First-principles data

With r²SCAN, we obtain for Ca₂TaN₃ (space group Cmce) a mean Bader charge (Ca) of 1.50 e, a mean Bader charge (Ta) of 2.33 e and a mean Bader charge (N) of -1.78 e.